{"formula": "Ru(C₆H₆)(chd)-exposed amorphous TiO₂ (4.1 OH·nm⁻²) carrying O-Ru(C₆H₆)(chd·H)* from reaction with O-H*", "case": "reaction Ru(C6H6)(chd·H)* + H2 → RuH(C6H6)(chd·H)* + H* (with that H on an atom that held the fragment), 1.46 nm² supercell, gas pressure 10 Pa", "xc": "transition-state theory on HSE06-D3(BJ)//r2SCAN+rVV10", "remark": "not checked against measurements; a by-product's leaving isn't counted; a lower path may exist; a product has no bond to the surface, and might desorb; one patch of a glass that a learned potential made; other bonds change too; the product can fall back, so it assumes a further step that takes 1 s; with estimated vibrations", "log10 of the net rate per site in s⁻¹, ignoring competing reactions (150 °C)": -7.7, "log10 of the net rate per site in s⁻¹, ignoring competing reactions (250 °C)": -7.6, "log10 of the net rate per site in s⁻¹, ignoring competing reactions (350 °C)": -7.9, "log10 of the net rate per site in s⁻¹, ignoring competing reactions (450 °C)": -8.0}
{"formula": "pristine Ru(0001)", "case": "reaction Ru(tmm)(CO)3 → C7H5O3Ru* + H* (by C-H scission; Ru(tmm)(CO)3 = tricarbonyl(trimethylenemethane)ruthenium) at a full inhibitor layer of (3-aminopropyl)triethoxysilane (bound by APTES → SiC9H22NO3* + ½ H2; 1.3 per nm²), 1.57 nm² supercell, gas pressure 10 Pa", "xc": "transition-state theory on rev-vdW-DF2//r2SCAN+rVV10", "remark": "not checked against measurements; assumes that the H is carried off; with estimated vibrations", "log10 of the net rate per site in s⁻¹, ignoring competing reactions (150 °C)": -1.5, "log10 of the net rate per site in s⁻¹, ignoring competing reactions (250 °C)": -1.5, "log10 of the net rate per site in s⁻¹, ignoring competing reactions (350 °C)": -1.4}
{"formula": "bare Cu(111)", "case": "reaction [C6H5N]H* + Al(iBu)3 → [C6H5N]Al(iBu)2* + isobutane (Al(iBu)3 = triisobutylaluminium) at a full inhibitor layer of aniline (bound by aniline → C6H6N* + ½ H2; 5.4 per nm²), less one molecule per cell,, 1.48 nm² cell, gas at 10 Pa", "xc": "transition-state theory on optB88-vdW//r2SCAN+rVV10", "remark": "not checked against measurements; a lower path may exist; from a constrained structure, not a true saddle; the final products' energy is unknown; with estimated vibrations", "log10 of the net rate per site in s⁻¹, ignoring competing reactions (150 °C)": -33.0, "log10 of the net rate per site in s⁻¹, ignoring competing reactions (250 °C)": -27.2, "log10 of the net rate per site in s⁻¹, ignoring competing reactions (350 °C)": -23.2}
{"formula": "non-crystalline HfO₂ with 6.7 surface OH groups per square nanometer", "case": "reaction O-H* + Hf(NMe2)4 → O-Hf(NMe2)3* + HNMe2 (Hf(NMe2)4 = tetrakis(dimethylamido)hafnium) at a full inhibitor layer of dichlorodimethylsilane (bound by SiMe2Cl2 + H* → SiC2H6Cl* + HCl; 3.3 per nm²), less one molecule per cell,, 1.19 nm² supercell, gas pressure 10 Pa", "xc": "transition-state theory on rev-vdW-DF2//r2SCAN+rVV10", "remark": "not checked against measurements; one patch of a glass that a learned potential made; the top may be a constrained point on the way into the layer; with estimated vibrations", "log10 of the net rate per site in s⁻¹, ignoring competing reactions (150 °C)": -6.2, "log10 of the net rate per site in s⁻¹, ignoring competing reactions (250 °C)": -6.3, "log10 of the net rate per site in s⁻¹, ignoring competing reactions (350 °C)": -6.3}
{"formula": "pristine W(110)", "case": "reaction SiH(NMe2)3 → Si(NMe2)3* + H* (SiH(NMe2)3 = tris(dimethylamino)silane) at a full inhibitor layer of butanethiol (bound by BuSH → C4H9S* + ½ H2; 6.1 per nm²), less one molecule per cell,, 1.48 nm² supercell, gas pressure 10 Pa", "xc": "transition-state theory on r2SCAN+rVV10", "remark": "not checked against measurements; from a constrained structure, not a true saddle; the final products' energy is unknown; the inhibitors move aside, over an unknown barrier; the reference layer relaxed to a lower form; with estimated vibrations", "log10 of the net rate per site in s⁻¹, ignoring competing reactions (150 °C)": -44.6, "log10 of the net rate per site in s⁻¹, ignoring competing reactions (250 °C)": -36.8, "log10 of the net rate per site in s⁻¹, ignoring competing reactions (350 °C)": -31.5}
{"formula": "amorphous SiO2 with 4.1 OH per nm²", "case": "reaction AlH3(NMe3) → AlH3* + NMe3 (AlH3(NMe3) = trihydrido(trimethylamine)aluminium) at a full inhibitor layer of (dimethylamino)trimethylsilane (bound by SiMe3(NMe2) + H* → SiC3H9* + C2H7N; 2.8 per nm²), less one molecule per cell,, 1.45 nm² cell, gas at 10 Pa", "xc": "transition-state theory on HSE06-D3(BJ)//r2SCAN+rVV10", "remark": "not checked against measurements; from a constrained structure, not a true saddle; one patch of a glass that a learned potential made; the products lie above the transition state; the slab has a lower form; with estimated vibrations", "log10 of the net rate per site in s⁻¹, ignoring competing reactions (150 °C)": -1.0, "log10 of the net rate per site in s⁻¹, ignoring competing reactions (250 °C)": -0.1, "log10 of the net rate per site in s⁻¹, ignoring competing reactions (350 °C)": 0.5}
{"formula": "pristine Co(0001)", "case": "reaction CoCp2 → C10H9Co* + H* (by C-H scission; CoCp2 = bis(cyclopentadienyl)cobalt) at a full inhibitor layer of acetic acid (bound by AcOH → C2H3O2* + ½ H2; 6.8 per nm²), 1.47 nm² supercell, gas pressure 10 Pa", "xc": "transition-state theory on optB88-vdW//r2SCAN+rVV10", "remark": "not checked against measurements; an unconfirmed saddle; assumes that the H is carried off; its electronic state is in doubt; the inhibitors move aside, over an unknown barrier; with estimated vibrations", "log10 of the net rate per site in s⁻¹, ignoring competing reactions (150 °C)": -27.2, "log10 of the net rate per site in s⁻¹, ignoring competing reactions (250 °C)": -22.3, "log10 of the net rate per site in s⁻¹, ignoring competing reactions (350 °C)": -18.9}
{"formula": "GaN(0001), with OH on three in four of the top Ga atoms and H2O on the rest", "case": "reaction O-H* + MoO2Cl2 → O-MoOCl2(OH)*, 1.05 nm² cell, gas at 10 Pa", "xc": "transition-state theory on optB88-vdW//r2SCAN+rVV10", "remark": "r2SCAN+rVV10 missed its lab check on sticking probabilities; includes a rearrangement of the surface; other bonds change too; the polar slab has an unscreened field; the product can fall back, so it assumes a further step that takes 1 s; the slab has a lower form; with estimated vibrations", "log10 of the net rate per site in s⁻¹, ignoring competing reactions (150 °C)": -5.3, "log10 of the net rate per site in s⁻¹, ignoring competing reactions (250 °C)": -7.2, "log10 of the net rate per site in s⁻¹, ignoring competing reactions (350 °C)": -8.6, "log10 of the net rate per site in s⁻¹, ignoring competing reactions (450 °C)": -9.7}